{"formula": "LuCuO2", "sg": "P63/mmc, No. 194", "case": "(10-10) in-plane biaxial strain of -0.5%", "xc": "HSE06", "theoretical direct gap Eg,dir [eV]": 4.107}
{"formula": "YPd2Ga", "sg": "P63/mmc", "case": "at 9 GPa", "xc": "r²SCAN", "lattice parameter a [Å]": 4.284, "cell parameter along the c axis [Å]": 8.759, "density ρ [g/cm3]": 8.861, "average nearest-neighbor distance [Å]": 2.651, "mean bond length between the Ga site and its 6 nearest neighbours [Å]": 2.574}